Simulation summary

La₄Be₅B₁₁O₂₇F (space group P1) | r2SCAN, static, by perturbation theory | largest zero-frequency second-harmonic coefficient d for co-polarized fields: 1.97 pm/V | static Kurtz–Perry effective NLO coefficient dKP: 1.28 pm/V